DFT results

Q: What does r2SCAN meta-GGA give for nitrogen at the carbon position (N_C) (site 2 of 3) in Ti4VAl2C3 [R3m] (1/12 substitution)?
A: The substitution energy E_sub is -2.16 eV.